First-principles data

According to r2SCAN + a Boltzmann size-effect model, L12 Mg3In (Pm-3m) ((001) top surface, current along [100], single crystal with fully diffuse surfaces) (remark: not checked against measurements; its bulk resistivity comes from a calculation that missed its lab check) has a thin-film resistivity at 295 K and 5 nm thickness of 13.9 μΩ cm, a thin-film resistivity at 295 K and 10 nm thickness of 10.3 μΩ cm and a thin-film resistivity at 295 K and 20 nm thickness of 8.24 μΩ cm.
According to r2SCAN + a Boltzmann size-effect model, CaAg2Ge2 (I4/mmm) ((111) top surface, current in that plane and perpendicular to [1-10], single crystal with fully diffuse surfaces) (remark: not checked against measurements; its bulk resistivity comes from a calculation that missed its lab check) has a thin-film resistivity at 295 K and 5 nm thickness of 18.8 μΩ cm, a thin-film resistivity at 295 K and 10 nm thickness of 14.0 μΩ cm and a thin-film resistivity at 295 K and 20 nm thickness of 11.4 μΩ cm.
According to PBEsol + a Boltzmann size-effect model, Mg2Rh (I4/mmm) (averaged over orientations, single crystal with fully diffuse surfaces) (remark: not checked against measurements; its bulk resistivity comes from a calculation that missed its lab check) has a thin-film resistivity at 295 K and 5 nm thickness of 18.0 μΩ cm, a thin-film resistivity at 295 K and 10 nm thickness of 12.5 μΩ cm, a thin-film resistivity at 295 K and 20 nm thickness of 9.47 μΩ cm and a thin-film resistivity at 295 K and 50 nm thickness of 7.50 μΩ cm.
At the r2SCAN + a Boltzmann size-effect model level, ScGe (Cmcm) ((010) top surface, current along [001], single crystal with fully diffuse surfaces) (remark: not checked against measurements; its bulk resistivity comes from a calculation that missed its lab check) shows a thin-film resistivity at 295 K and 5 nm thickness of 16.8 μΩ cm, a thin-film resistivity at 295 K and 10 nm thickness of 13.9 μΩ cm and a thin-film resistivity at 295 K and 20 nm thickness of 12.4 μΩ cm.
According to PBEsol + a Boltzmann size-effect model, MnP-type RhSi (averaged over orientations, single crystal with fully diffuse surfaces) (remark: not checked against measurements; its bulk resistivity comes from a calculation that missed its lab check) has a thin-film resistivity at 295 K and 5 nm thickness of 186 μΩ cm, a thin-film resistivity at 295 K and 10 nm thickness of 152 μΩ cm, a thin-film resistivity at 295 K and 20 nm thickness of 136 μΩ cm and a thin-film resistivity at 295 K and 50 nm thickness of 126 μΩ cm.
According to PBEsol + a Boltzmann size-effect model, ScCu2 (I4/mmm) (averaged over orientations, single crystal with fully diffuse surfaces) (remark: not checked against measurements; its bulk resistivity comes from a calculation that missed its lab check) has a thin-film resistivity at 295 K and 5 nm thickness of 25.3 μΩ cm, a thin-film resistivity at 295 K and 10 nm thickness of 18.8 μΩ cm, a thin-film resistivity at 295 K and 20 nm thickness of 15.3 μΩ cm and a thin-film resistivity at 295 K and 50 nm thickness of 13.2 μΩ cm.
According to r2SCAN + a Boltzmann size-effect model, AuCu3-type ScPd3 ((001) top surface, current along [100], single crystal with fully diffuse surfaces) (remark: not checked against measurements; its bulk resistivity comes from a calculation that missed its lab check) has a thin-film resistivity at 295 K and 5 nm thickness of 19.4 μΩ cm, a thin-film resistivity at 295 K and 10 nm thickness of 15.2 μΩ cm and a thin-film resistivity at 295 K and 20 nm thickness of 13.0 μΩ cm.
At the r2SCAN + a Boltzmann size-effect model level, Ru2Si (Pnma) ((011) top surface, current in that plane and perpendicular to [100], single crystal with fully diffuse surfaces) (remark: not checked against measurements; its bulk resistivity comes from a calculation that missed its lab check) shows a thin-film resistivity at 295 K and 5 nm thickness of 57.9 μΩ cm, a thin-film resistivity at 295 K and 10 nm thickness of 49.6 μΩ cm and a thin-film resistivity at 295 K and 20 nm thickness of 45.5 μΩ cm.
At the PBEsol + a Boltzmann size-effect model level, FeB-type HfSi (averaged over orientations, single crystal with fully diffuse surfaces) (remark: not checked against measurements; its bulk resistivity comes from a calculation that missed its lab check) shows a thin-film resistivity at 295 K and 5 nm thickness of 44.7 μΩ cm, a thin-film resistivity at 295 K and 10 nm thickness of 31.9 μΩ cm, a thin-film resistivity at 295 K and 20 nm thickness of 24.7 μΩ cm and a thin-film resistivity at 295 K and 50 nm thickness of 20.1 μΩ cm.
At the PBEsol + a Boltzmann size-effect model level, YCo2Si2 (I4/mmm) (averaged over orientations, single crystal with fully diffuse surfaces) (remark: not checked against measurements; its bulk resistivity comes from a calculation that missed its lab check) shows a thin-film resistivity at 295 K and 5 nm thickness of 29.0 μΩ cm, a thin-film resistivity at 295 K and 10 nm thickness of 22.0 μΩ cm, a thin-film resistivity at 295 K and 20 nm thickness of 18.3 μΩ cm and a thin-film resistivity at 295 K and 50 nm thickness of 16.0 μΩ cm.
According to r2SCAN + a Boltzmann size-effect model, Ag2ScAl (Fm-3m) (averaged over orientations, single crystal with fully diffuse surfaces) (remark: not checked against measurements; its bulk resistivity comes from a calculation that missed its lab check) has a thin-film resistivity at 295 K and 5 nm thickness of 31.8 μΩ cm, a thin-film resistivity at 295 K and 10 nm thickness of 24.5 μΩ cm, a thin-film resistivity at 295 K and 20 nm thickness of 20.7 μΩ cm and a thin-film resistivity at 295 K and 50 nm thickness of 18.5 μΩ cm.
At the r2SCAN + a Boltzmann size-effect model level, CuAuSn (I4/mmm) ((100) top surface, current along [010], single crystal with fully diffuse surfaces) (remark: not checked against measurements; its bulk resistivity comes from a calculation that missed its lab check) shows a thin-film resistivity at 295 K and 5 nm thickness of 21.6 μΩ cm, a thin-film resistivity at 295 K and 10 nm thickness of 15.4 μΩ cm and a thin-film resistivity at 295 K and 20 nm thickness of 12.1 μΩ cm.
At the r2SCAN + a Boltzmann size-effect model level, Mo2CoB2 (Immm) ((001) top surface, current along [100], single crystal with fully diffuse surfaces) (remark: not checked against measurements; its bulk resistivity comes from a calculation that missed its lab check) shows a thin-film resistivity at 295 K and 5 nm thickness of 28.2 μΩ cm, a thin-film resistivity at 295 K and 10 nm thickness of 24.3 μΩ cm and a thin-film resistivity at 295 K and 20 nm thickness of 22.3 μΩ cm.
According to r2SCAN + a Boltzmann size-effect model, Ru2B3 (P63/mmc) ((10-10) top surface, current along [-12-10], single crystal with fully diffuse surfaces) (remark: not checked against measurements; its bulk resistivity comes from a calculation that missed its lab check) has a thin-film resistivity at 295 K and 5 nm thickness of 12.3 μΩ cm, a thin-film resistivity at 295 K and 10 nm thickness of 8.82 μΩ cm and a thin-film resistivity at 295 K and 20 nm thickness of 6.81 μΩ cm.
According to r2SCAN + a Boltzmann size-effect model, MgAu2Ga (P63/mmc) (averaged over orientations, single crystal with fully diffuse surfaces) (remark: not checked against measurements; its bulk resistivity comes from a calculation that missed its lab check) has a thin-film resistivity at 295 K and 5 nm thickness of 26.7 μΩ cm, a thin-film resistivity at 295 K and 10 nm thickness of 19.2 μΩ cm, a thin-film resistivity at 295 K and 20 nm thickness of 15.0 μΩ cm and a thin-film resistivity at 295 K and 50 nm thickness of 12.4 μΩ cm.
According to r2SCAN + a Boltzmann size-effect model, orthorhombic PdSi ((100) top surface, current in that plane and perpendicular to [010], single crystal with fully diffuse surfaces) (remark: not checked against measurements; its bulk resistivity comes from a calculation that missed its lab check) has a thin-film resistivity at 295 K and 5 nm thickness of 26.3 μΩ cm, a thin-film resistivity at 295 K and 10 nm thickness of 21.8 μΩ cm and a thin-film resistivity at 295 K and 20 nm thickness of 19.3 μΩ cm.
According to r2SCAN + a Boltzmann size-effect model, ZrNi2Al5 (I4/mmm) ((110) top surface, current in that plane and perpendicular to [1-10], single crystal with fully diffuse surfaces) (remark: not checked against measurements; its bulk resistivity comes from a calculation that missed its lab check) has a thin-film resistivity at 295 K and 5 nm thickness of 71.5 μΩ cm, a thin-film resistivity at 295 K and 10 nm thickness of 49.8 μΩ cm and a thin-film resistivity at 295 K and 20 nm thickness of 38.0 μΩ cm.
According to r2SCAN + a Boltzmann size-effect model, ZrCo2Si2 (I4/mmm) ((100) top surface, current along [010], single crystal with fully diffuse surfaces) (remark: not checked against measurements; its bulk resistivity comes from a calculation that missed its lab check) has a thin-film resistivity at 295 K and 5 nm thickness of 31.6 μΩ cm, a thin-film resistivity at 295 K and 10 nm thickness of 24.6 μΩ cm and a thin-film resistivity at 295 K and 20 nm thickness of 20.7 μΩ cm.
At the RPBE + a Boltzmann size-effect model level, Re3N (P-6m2) (averaged over orientations, single crystal with fully diffuse surfaces) (remark: not checked against measurements; its bulk resistivity comes from a calculation that missed its lab check) shows a thin-film resistivity at 295 K and 5 nm thickness of 25.3 μΩ cm, a thin-film resistivity at 295 K and 10 nm thickness of 20.5 μΩ cm, a thin-film resistivity at 295 K and 20 nm thickness of 18.1 μΩ cm and a thin-film resistivity at 295 K and 50 nm thickness of 16.8 μΩ cm.
According to r2SCAN + a Boltzmann size-effect model, MgNi2Sn (Fm-3m) ((001) top surface, current in that plane and perpendicular to [110], single crystal with fully diffuse surfaces) (remark: not checked against measurements; its bulk resistivity comes from a calculation that missed its lab check) has a thin-film resistivity at 295 K and 5 nm thickness of 19.6 μΩ cm, a thin-film resistivity at 295 K and 10 nm thickness of 14.6 μΩ cm and a thin-film resistivity at 295 K and 20 nm thickness of 11.6 μΩ cm.
According to PBEsol + a Boltzmann size-effect model, bcc Mo (averaged over orientations, single crystal with fully diffuse surfaces) has a thin-film resistivity at 295 K and 5 nm thickness of 10.9 μΩ cm, a thin-film resistivity at 295 K and 10 nm thickness of 8.13 μΩ cm, a thin-film resistivity at 295 K and 20 nm thickness of 6.64 μΩ cm and a thin-film resistivity at 295 K and 50 nm thickness of 5.73 μΩ cm.
At the r2SCAN + a Boltzmann size-effect model level, Ni2In3 (P-3m1) ((10-10) top surface, current in that plane and perpendicular to [-12-10], single crystal with fully diffuse surfaces) (remark: not checked against measurements; its bulk resistivity comes from a calculation that missed its lab check) shows a thin-film resistivity at 295 K and 5 nm thickness of 21.7 μΩ cm, a thin-film resistivity at 295 K and 10 nm thickness of 16.4 μΩ cm and a thin-film resistivity at 295 K and 20 nm thickness of 13.2 μΩ cm.
At the r2SCAN + a Boltzmann size-effect model level, Al (Fm-3m) ((110) top surface, current in that plane and perpendicular to [1-10], single crystal with fully diffuse surfaces) shows a thin-film resistivity at 295 K and 5 nm thickness of 6.35 μΩ cm, a thin-film resistivity at 295 K and 10 nm thickness of 4.50 μΩ cm and a thin-film resistivity at 295 K and 20 nm thickness of 3.43 μΩ cm.
According to r2SCAN + a Boltzmann size-effect model, hexagonal Pd2Si ((0001) top surface, current along [11-20], single crystal with fully diffuse surfaces) (remark: not checked against measurements; its bulk resistivity comes from a calculation that missed its lab check; the phonons aren't converged) has a thin-film resistivity at 295 K and 5 nm thickness of 53.4 μΩ cm, a thin-film resistivity at 295 K and 10 nm thickness of 38.9 μΩ cm and a thin-film resistivity at 295 K and 20 nm thickness of 31.4 μΩ cm.
At the r2SCAN + a Boltzmann size-effect model level, LiIr (P-6m2) ((10-10) top surface, current along [-12-10], single crystal with fully diffuse surfaces) (remark: not checked against measurements; its bulk resistivity comes from a calculation that missed its lab check) shows a thin-film resistivity at 295 K and 5 nm thickness of 11.0 μΩ cm, a thin-film resistivity at 295 K and 10 nm thickness of 8.98 μΩ cm and a thin-film resistivity at 295 K and 20 nm thickness of 7.71 μΩ cm.
According to r2SCAN + a Boltzmann size-effect model, D022 Al3Nb ((111) top surface, current in that plane and perpendicular to [1-10], single crystal with fully diffuse surfaces, D022 structure) (remark: not checked against measurements; its bulk resistivity comes from a calculation that missed its lab check) has a thin-film resistivity at 295 K and 5 nm thickness of 83.2 μΩ cm, a thin-film resistivity at 295 K and 10 nm thickness of 56.6 μΩ cm and a thin-film resistivity at 295 K and 20 nm thickness of 40.9 μΩ cm.
According to r2SCAN + a Boltzmann size-effect model, Cu3Au-type PdCu3 (averaged over orientations, single crystal with fully diffuse surfaces) (remark: not checked against measurements; its bulk resistivity comes from a calculation that missed its lab check) has a thin-film resistivity at 295 K and 5 nm thickness of 9.87 μΩ cm, a thin-film resistivity at 295 K and 10 nm thickness of 6.60 μΩ cm, a thin-film resistivity at 295 K and 20 nm thickness of 4.76 μΩ cm and a thin-film resistivity at 295 K and 50 nm thickness of 3.54 μΩ cm.
At the r2SCAN + a Boltzmann size-effect model level, CsCl-type ScRu ((110) top surface, current in that plane and perpendicular to [001], single crystal with fully diffuse surfaces) (remark: not checked against measurements; its bulk resistivity comes from a calculation that missed its lab check) shows a thin-film resistivity at 295 K and 5 nm thickness of 17.7 μΩ cm, a thin-film resistivity at 295 K and 10 nm thickness of 12.2 μΩ cm and a thin-film resistivity at 295 K and 20 nm thickness of 9.30 μΩ cm.
At the r2SCAN + a Boltzmann size-effect model level, ZrGa2-type Al2Ti ((111) top surface, current in that plane and perpendicular to [10-1], single crystal with fully diffuse surfaces, with the a axis shorter than b) (remark: not checked against measurements; its bulk resistivity comes from a calculation that missed its lab check) shows a thin-film resistivity at 295 K and 5 nm thickness of 40.0 μΩ cm, a thin-film resistivity at 295 K and 10 nm thickness of 28.6 μΩ cm and a thin-film resistivity at 295 K and 20 nm thickness of 22.4 μΩ cm.
According to r2SCAN with spin–orbit coupling + a Boltzmann size-effect model, Ta3B2 (P4/mbm) (averaged over orientations, single crystal with fully diffuse surfaces) (remark: not checked against measurements; its bulk resistivity comes from a calculation that missed its lab check) has a thin-film resistivity at 295 K and 5 nm thickness of 25.6 μΩ cm, a thin-film resistivity at 295 K and 10 nm thickness of 18.3 μΩ cm, a thin-film resistivity at 295 K and 20 nm thickness of 14.2 μΩ cm and a thin-film resistivity at 295 K and 50 nm thickness of 11.7 μΩ cm.
At the r2SCAN + a Boltzmann size-effect model level, Heusler Pd2ScAl (Fm-3m) ((110) top surface, current along [1-10], single crystal with fully diffuse surfaces) (remark: not checked against measurements; its bulk resistivity comes from a calculation that missed its lab check; the lattice has imaginary phonons at 295 K in one or more functionals) shows a thin-film resistivity at 295 K and 5 nm thickness of 38.1 μΩ cm, a thin-film resistivity at 295 K and 10 nm thickness of 29.0 μΩ cm and a thin-film resistivity at 295 K and 20 nm thickness of 24.7 μΩ cm.
According to r2SCAN + a Boltzmann size-effect model, SrNi2Ge (P63/mmc) ((10-11) top surface, current along [-12-10], single crystal with fully diffuse surfaces) (remark: not checked against measurements; its bulk resistivity comes from a calculation that missed its lab check) has a thin-film resistivity at 295 K and 5 nm thickness of 15.9 μΩ cm, a thin-film resistivity at 295 K and 10 nm thickness of 11.8 μΩ cm and a thin-film resistivity at 295 K and 20 nm thickness of 9.69 μΩ cm.